Calculated properties

Ag$_{3}$AuS$_{2}$ (silver gold sulfide) [R32] | DFT-r2SCAN (remark: signs depend on the cell's orientation) | piezoelectric polarisation per unit strain, e$_{11}$ 0.10 C/m2 | piezoelectric polarisation per unit strain, e$_{14}$ 0.08 C/m2
HgCd3Se4 [Pmn21] | r2SCAN+rVV10 and r2SCAN (remark: signs depend on the cell's orientation) | piezoelectric polarisation per unit strain, e$_{15}$ 0.17 C/m2 | piezoelectric polarisation per unit strain, e$_{24}$ 0.16 C/m2 | piezoelectric polarisation per unit strain, e$_{31}$ 0.21 C/m2 | piezoelectric polarisation per unit strain, e$_{32}$ 0.21 C/m2 | piezoelectric polarisation per unit strain, e$_{33}$ -0.33 C/m2
Sr$_{4}$Zr$_{4}$O$_{11}$ (strontium zirconium oxide) [Pm] | DFT-r2SCAN (remark: signs depend on the cell's orientation) | piezoelectric polarisation per unit strain, e$_{11}$ -1.17 C/m2 | piezoelectric polarisation per unit strain, e$_{12}$ 0.01 C/m2 | piezoelectric polarisation per unit strain, e$_{13}$ -0.52 C/m2 | piezoelectric polarisation per unit strain, e$_{15}$ -0.03 C/m2 | piezoelectric polarisation per unit strain, e$_{24}$ 0.29 C/m2 | piezoelectric polarisation per unit strain, e$_{26}$ -0.14 C/m2
Sr6Ru3O14 [P3] | PBEsol+U (remark: signs depend on the cell's orientation) | piezoelectric polarisation per unit strain, e$_{11}$ 0.00 C/m2 | piezoelectric polarisation per unit strain, e$_{14}$ -0.06 C/m2 | piezoelectric polarisation per unit strain, e$_{15}$ 0.00 C/m2 | piezoelectric polarisation per unit strain, e$_{22}$ -0.11 C/m2 | piezoelectric polarisation per unit strain, e$_{31}$ -0.17 C/m2 | piezoelectric polarisation per unit strain, e$_{33}$ 0.94 C/m2
hafnium pentatelluride [Cm] | r2SCAN+rVV10 and r2SCAN (remark: signs depend on the cell's orientation) | piezoelectric polarisation per unit strain, e$_{11}$ -0.26 C/m2 | piezoelectric polarisation per unit strain, e$_{12}$ -0.42 C/m2 | piezoelectric polarisation per unit strain, e$_{13}$ -0.36 C/m2 | piezoelectric polarisation per unit strain, e$_{15}$ -0.26 C/m2 | piezoelectric polarisation per unit strain, e$_{24}$ -0.45 C/m2 | piezoelectric polarisation per unit strain, e$_{26}$ -2.39 C/m2
chalcopyrite CdSiSb$_{2}$ | r2SCAN+rVV10 and r2SCAN (remark: signs depend on the cell's orientation) | piezoelectric polarisation per unit strain, e$_{14}$ 0.10 C/m2 | piezoelectric polarisation per unit strain, e$_{36}$ -0.13 C/m2
Na2W2O7 [Cmc21] | DFT-r2SCAN (remark: signs depend on the cell's orientation) | piezoelectric polarisation per unit strain, e$_{15}$ -1.23 C/m2 | piezoelectric polarisation per unit strain, e$_{24}$ 1.11 C/m2 | piezoelectric polarisation per unit strain, e$_{31}$ 1.28 C/m2 | piezoelectric polarisation per unit strain, e$_{32}$ -0.35 C/m2 | piezoelectric polarisation per unit strain, e$_{33}$ -2.17 C/m2
Ta$_{3}$Sb(PO$_{4}$)$_{6}$ [R3] | DFT-r2SCAN (remark: signs depend on the cell's orientation) | piezoelectric polarisation per unit strain, e$_{11}$ -0.22 C/m2 | piezoelectric polarisation per unit strain, e$_{14}$ -0.03 C/m2 | piezoelectric polarisation per unit strain, e$_{15}$ -0.11 C/m2 | piezoelectric polarisation per unit strain, e$_{22}$ -0.39 C/m2 | piezoelectric polarisation per unit strain, e$_{31}$ -0.14 C/m2 | piezoelectric polarisation per unit strain, e$_{33}$ 0.05 C/m2
ZnIn$_{2}$Se$_{3}$S [P1] | r2SCAN+rVV10 and r2SCAN (remark: signs depend on the cell's orientation) | piezoelectric polarisation per unit strain, e$_{21}$ 0.01 C/m2 | piezoelectric polarisation per unit strain, e$_{22}$ 0.02 C/m2 | piezoelectric polarisation per unit strain, e$_{23}$ 0.01 C/m2 | piezoelectric polarisation per unit strain, e$_{24}$ -0.08 C/m2 | piezoelectric polarisation per unit strain, e$_{25}$ 0.20 C/m2 | piezoelectric polarisation per unit strain, e$_{26}$ 0.00 C/m2
Ca$_{4}$Sb$_{2}$Te [I-42d] | r2SCAN+rVV10 and r2SCAN (remark: signs depend on the cell's orientation) | piezoelectric polarisation per unit strain, e$_{14}$ 0.19 C/m2 | piezoelectric polarisation per unit strain, e$_{36}$ 0.24 C/m2
CaGeTe$_{2}$ [Pm] | r2SCAN+rVV10 and r2SCAN (remark: signs depend on the cell's orientation) | piezoelectric polarisation per unit strain, e$_{11}$ -0.55 C/m2 | piezoelectric polarisation per unit strain, e$_{12}$ 0.20 C/m2 | piezoelectric polarisation per unit strain, e$_{13}$ -0.24 C/m2 | piezoelectric polarisation per unit strain, e$_{15}$ 0.00 C/m2 | piezoelectric polarisation per unit strain, e$_{24}$ 0.37 C/m2 | piezoelectric polarisation per unit strain, e$_{26}$ -1.35 C/m2
CaLaMnSnO$_{6}$ [P1] | r2SCAN+U and HSE06 (remark: signs depend on the cell's orientation) | piezoelectric polarisation per unit strain, e$_{21}$ 0.01 C/m2 | piezoelectric polarisation per unit strain, e$_{22}$ 0.02 C/m2 | piezoelectric polarisation per unit strain, e$_{23}$ -0.02 C/m2 | piezoelectric polarisation per unit strain, e$_{24}$ 0.00 C/m2 | piezoelectric polarisation per unit strain, e$_{25}$ -0.11 C/m2 | piezoelectric polarisation per unit strain, e$_{26}$ 0.06 C/m2
alpha-TeO2 [P41212] | DFT-r2SCAN (remark: signs depend on the cell's orientation) | piezoelectric polarisation per unit strain, e$_{14}$ 0.25 C/m2; vs experiment: piezoelectric coefficient e14 = 0.22 C/m² (paratellurite, single crystal)
Co$_{3}$MnS$_{4}$ (cobalt manganese sulfide) [P-43m] | r2SCAN+U and HSE06 (remark: signs depend on the cell's orientation) | piezoelectric polarisation per unit strain, e$_{14}$ -0.23 C/m2
defect chalcopyrite cadmium gallium sulfide | DFT-r2SCAN (remark: signs depend on the cell's orientation) | piezoelectric polarisation per unit strain, e$_{14}$ 0.20 C/m2 | piezoelectric polarisation per unit strain, e$_{15}$ -0.08 C/m2 | piezoelectric polarisation per unit strain, e$_{31}$ -0.05 C/m2 | piezoelectric polarisation per unit strain, e$_{36}$ 0.24 C/m2
ZnIn$_{3}$AsTe$_{4}$ [P1] | r2SCAN+rVV10 and r2SCAN (remark: signs depend on the cell's orientation) | piezoelectric polarisation per unit strain, e$_{31}$ 0.04 C/m2 | piezoelectric polarisation per unit strain, e$_{32}$ 0.03 C/m2 | piezoelectric polarisation per unit strain, e$_{33}$ -0.01 C/m2 | piezoelectric polarisation per unit strain, e$_{34}$ -0.03 C/m2 | piezoelectric polarisation per unit strain, e$_{35}$ 0.06 C/m2 | piezoelectric polarisation per unit strain, e$_{36}$ 0.07 C/m2